DFT results

Q: What does r2SCAN give for Al₄PbBaO₈ (Pm) (remark: doubtful)?
A: The harmonic average of the effective mass of holes over crystal directions is 1.699 m_0.

Task: estimate the HISS result for the (100) face of AlB₂N₂P (I4̄m2) (d_slab = 4.5 Å) (remark: doubtful: it includes the strain energy of another functional's geometry).
Answer: specific surface energy 1.96 J/m²

Q: What does PBEsol give for the (001) face of TiV₂O₅ (Cmcm) (d_slab = 14.6 Å)?
A: The specific surface energy is 1.18 J/m².

Task: estimate the N12 result for copper substituting for ruthenium (Cu_Ru) (site 3 of 4) in NiCo₇Ru₄ (P3m1) (25% Cu substitution).
Answer: near-Fermi-level density of states (DOS, window half-width ≈ 0.4 eV) 1.277 states/eV per atom, electron spin polarization in an energy window around EF -22.45 %, total spin moment per cell 9.697 Bohr magnetons and largest on-site spin moment 1.632 Bohr magnetons

Q: What does SevenNet-0 (machine-learned potential) give for Ni₃BaP₂ (C2/m)?
A: The V/N is 17.1 A^3/atom.

Q: What does PBEsol give for Ba2SnAl (Cm)?
A: The near-Fermi-level density of states (DOS, window half-width ≈ 0.4 eV) is 0.751 states/eV per atom.

Q: What does PBEsol give for the (110) surface of VCu3O6 (Cmc21) (13.2 Å film)?
A: The near-Fermi-level density of states (DOS, window half-width ≈ 0.2 eV) is 0.271 states/eV per atom and the largest on-site spin moment is 0.528 Bohr magnetons.

Q: What does HISS give for a neutral H interstitial in Na3FeF6 (P21/c) (40-atom cell)?
A: The theoretical ε(lowest unoccupied) − ε(highest occupied) is 1.920 eV, the total spin moment per cell is 19 Bohr magnetons and the largest on-site spin moment is 4.321 Bohr magnetons.

Task: estimate the r2SCAN result for the (112̄0) face of Sn₆AuNi₃ (R3̄m) (d_slab = 6.4 Å).
Answer: theoretical band gap 0.00 eV

Q: What does HISS give for the (100) surface of Ni4Cu3Zn (I4/mmm) (7.9 Å film)?
A: The theoretical band gap is 0.00 eV.

Q: What does SevenNet-l3i5 (machine-learned potential) give for InCdAg₃Au₄ (Cm)?
A: The bulk modulus B0 is 100 GPa.

Task: estimate the PET-OMat-S (machine-learned potential) result for the (010) face of AlMnB (C2/m) (d_slab = 8.7 Å).
Answer: specific surface energy 2.11 J/m²

Q: What does PBEsol give for VCoS₃ (P2₁/m)?
A: The ΔHf is -0.83 eV per atom.

Q: What does rev-vdW-DF2 give for P substituting for C (next to 6 Ta) in Zr2Ta2MoC5 (C2/m) (1 in 15)?
A: The near-Fermi-level density of states (DOS, window half-width ≈ 0.4 eV) is 0.273 states/eV per atom.

Task: estimate the PBEsol+DMFT result for As substituting for Co (next to 3 B) in Co23B6 (Fm-3m) (1 in 23).
Answer: long-time d-shell moment in the paramagnet (maximum over sites) 1.321 Bohr magnetons and maximum short-time (τ = 0) d-shell moment 1.810 Bohr magnetons

Q: What does AM05 give for the (100) face of CdK₂SbH (P2₁/m) (d_slab = 14.1 Å)?
A: The valence band maximum below the vacuum level is 1.43 eV.

Q: What does HSE12 give for the (010) surface of Cu2ZnSiO4 (C2/m) (4.2 Å film)?
A: The electron affinity is 3.78 eV.

Task: estimate the r2SCAN result for a neutral Sn-on-Se antisite in a sheet of Pd5SnSe2 (32-atom cell, from the pure elements).
Answer: formation energy 0.31 eV

Q: What does rev-vdW-DF2 give for MoTa₂Ti₆ (P3̄) (remark: doubtful: it includes the strain energy of another functional's geometry)?
A: The ΔHf is 0.02 eV per atom.

Task: estimate the HISS+SOC result for Al₂Ga₃InAs₆ (C2).
Answer: theoretical band gap 1.86 eV

Task: estimate the PBEsol result for the (110) face of Mn₂VAs (Fm3̄m) (d_slab = 12.0 Å) (remark: doubtful).
Answer: net spin moment 0.18 μ_B/atom

Task: estimate the r2SCAN result for Ag₃K₂RbC₆ (C2/m).
Answer: vt (polycrystal) 2.180 km s⁻¹ and elastic-constant Debye temperature TD 248.0 K

Q: What does r²SCAN+rVV10 give for a sheet of Sb₆STe₈ (Cm) (2 ML) (remark: doubtful)?
A: The valence band maximum below the vacuum level is 5.14 eV.

Task: estimate the PBEsol result for the (100) face of URb₂O₄ (I4/mmm) (d_slab = 6.5 Å).
Answer: electron affinity 2.84 eV